Computed values

- tetragonal Y<sub>2</sub>BiO<sub>2</sub> [#139], +4.5% strain along [100], no Poisson relaxation: PET-OMat-S (machine-learned potential) energy relative to the unstrained structure 16.31 meV atom⁻¹, uniaxial stress (tension positive) 5.644 GPa
- inverse perovskite Ti<sub>3</sub>InN, +1% (001) biaxial strain: rVV10 average volume per atom 15.0 A^3/atom
- monoclinic ZnN<sub>6</sub> [#5], -2.4% (001) biaxial strain: PBEsol average volume per atom 13.7 A^3/atom
- rhombohedral Ti<sub>3</sub>Co<sub>4</sub>Zn [#166]: MACE-MPA-0 (machine-learned potential) average volume per atom 12.8 A^3/atom
- orthorhombic NbAgCo<sub>2</sub>Ni<sub>2</sub> [#44]: MACE-MPA-0 (machine-learned potential) average volume per atom 12.9 A^3/atom
- CoPt4 [I4/m]: HSEsol density of electronic states g(E) within roughly 0.4 eV on either side of the Fermi level 0.461 states/eV per atom, spin polarisation near the Fermi level -31.77 %, maximum site-projected spin moment 2.464 μB
- tetragonal TaZrSi [#139]: r2SCAN average volume per atom 17.6 A^3/atom
- rhombohedral Be<sub>2</sub>Hg<sub>2</sub>Zn<sub>3</sub>Te<sub>7</sub> [#160]: PBEsol average volume per atom 28.0 A^3/atom